DFT results

Q: What does DFT (r2SCAN) give for lanthanum scandium oxide (La17Sc15O48) (space group P-1)?
A: The static dielectric constant is 31.1.

Q: What does DFT (PBEsol) give for terbium palladium phosphide (TbPd2P2) (space group I4/mmm)?
A: The mean linear thermal expansion at 300 K in the full quasi-harmonic approximation by PBEsol is 14.9 10⁻⁶/K and the share of the other modes' expansion at 300 K that stiffening modes cancel, by PBEsol is 0.0 %.

Task: estimate the Boltzmann equation in r2SCAN result for half-Heusler ScPdSb (space group F-43m) (temperature: 300).
Answer: mean lattice thermal conductivity in r2SCAN at 300 K 13.2 W/(m K)

Task: estimate the DFT (r2SCAN) result for magnesium beryllium indium telluride (MgBeIn2Te5) (space group P3m1).
Answer: electronic permittivity by r2SCAN 8.93

Task: estimate the DFT (r2SCAN) result for the Sr-Cu compound SrCu (space group Cmcm).
Answer: resistivity at 300 K of a square wire 8 nm wide in r2SCAN 17.8 μΩ cm

Task: estimate the linear response in PBEsol result for calcium rhodium beryllium silicide (CaRh6BeSi3) (space group P-6m2).
Answer: electron-phonon coupling λ 0.26

Task: estimate the DFT (r2SCAN) result for barium silver antimonide (BaAg2Sb2) (space group I4/mmm).
Answer: spin polarisation of the current, negative for the minority spin 0.0 %, lowest plasma frequency of any direction 1.32 eV, highest plasma frequency of any direction 4.14 eV, resistivity times mean free path 33.8 10⁻¹⁶ Ω m², resistivity times mean free path, along the best axis 24.2 10⁻¹⁶ Ω m² and resistivity times mean free path, along the worst axis 167.5 10⁻¹⁶ Ω m²

Q: What does Boltzmann equation in PET-MAD, on a structure that the potential relaxed and DFT didn't give for PtSiSb (space group P2_1/c) (temperature: 300)?
A: The mean lattice thermal conductivity at 300 K by the Boltzmann equation in a learned potential is 14.66 W/(m K), the lattice thermal conductivity in its best direction at 300 K by the Boltzmann equation in a learned potential is 17.83 W/(m K), the lattice thermal conductivity in its worst direction at 300 K by the Boltzmann equation in a learned potential is 9.54 W/(m K), the ratio of the best direction's lattice thermal conductivity to the worst's at 300 K by the Boltzmann equation in a learned potential is 1.87, the mean lattice thermal conductivity with one isotope of each element at 300 K by the Boltzmann equation in a learned potential is 14.84 W/(m K) and the mean width of the phonons, as a share of their frequency, at 300 K by the Boltzmann equation in a learned potential is 0.6 %.

Task: estimate the DFT (r2SCAN) result for calcium mercury tin oxide (CaHgSn2O6) (space group Pmn2_1) (temperature: 300).
Answer: lattice thermal conductivity in its best direction at 300 K by the Boltzmann equation in r2SCAN 2.80 W/(m K), lattice thermal conductivity in its worst direction at 300 K by the Boltzmann equation in r2SCAN 2.57 W/(m K), ratio of the best direction's lattice thermal conductivity to the worst's at 300 K by the Boltzmann equation in r2SCAN 1.09, mean lattice thermal conductivity with one isotope of each element at 300 K by the Boltzmann equation in r2SCAN 2.73 W/(m K), mean width of the phonons, as a share of their frequency, in r2SCAN at 300 K 2.8 % and share of the lattice thermal conductivity that is tunnelling between modes at 300 K by the Boltzmann equation in r2SCAN 20 %

Task: estimate the r2SCAN+rVV10 result for LiLa3Bi5 (space group P63/mcm).
Answer: magnetic moment 0.00 μB per atom

Q: What does strained cells' stresses (r2SCAN+rVV10) give for InGa2AsTe3 (space group Cm) (temperature: 300, bands: hse06, carriers: holes, doping: 19)?
A: The longitudinal modulus, as AMSET was given it is 66 GPa.

Q: What does DFT (r2SCAN) give for sodium silver antimonide (NaAgSb) (space group F-43m)?
A: The ratio of the second-greatest to the greatest of the three principal plasma energies is 1 and the redness a* less yellowness b* is -12.

Q: What does r2SCAN+rVV10 give for yavapaiite-type BaSn(PO4)2?
A: The magnetic moment is 0.00 μB per atom.

Q: What does DFT (r2SCAN) give for lithium calcium magnesium fluoride (Li8Ca3MgF16) (space group Pmm2)?
A: The harmonic heat capacity per volume at 298 K by r2SCAN is 3.31 MJ/(m³·K).

Q: What does DFT (PBEsol) give for Li2Pt2ZnGe2 (space group Pmm2)?
A: The density is 9.72 g/cm³ and the states at Fermi level is 0.36 per eV per atom.

Q: What does DFT (r2SCAN) give for the Cu-Zn-Ga compound Cu5Zn2Ga (space group I4/mmm)?
A: The formation energy is -0.09 eV per atom.

Q: What does DFT (PBEsol) give for Li12Zn3Al3Sn2 (space group Imm2)?
A: The formation energy is -0.28 eV per atom.

Q: What does r2SCAN+rVV10 give for the Ti-Pt-Zn compound TiPtZn2 (space group F-43m)?
A: The density is 10.79 g/cm³, the cohesive energy is 4.20 eV/atom and the states at Fermi level is 0.367 per eV per atom.

Task: estimate the hybrid DFT (HSE06) result for Mn13ZnSi21P (space group C2).
Answer: calculated least direct gap 0.83 eV

Task: estimate the DD-r2SCANH with spin-orbit coupling result for Ga4GeSiS4 (space group R3m).
Answer: calculated band gap 1.57 eV

Q: What does r2SCAN+rVV10 give for ZrTi2S6 (space group R-3)?
A: The magnetic moment is 0.00 μB per atom.

Q: What does r2SCAN+rVV10 give for tin oxide (SnO) (space group Cmcm)?
A: The magnetic moment is 0.00 μB per atom.

Q: What does DFT (r2SCAN) give for cesium thallium oxide (CsTlO2) (space group R-3m)?
A: The density is 8.37 g/cm³, the energy above competing phases is 26 meV/atom and the cohesive energy is 3.16 eV/atom.

Task: estimate the r2SCAN+rVV10 result for rubidium copper sulfide (RbCuS) (space group Pnma).
Answer: field gradient Vzz at Cu -9.47 10²¹ V/m², asymmetry η of the gradient at Cu 0.04, quadrupole resonance frequency of ⁶³Cu 25.18 MHz and quadrupole coupling of ⁶³Cu 50.36 MHz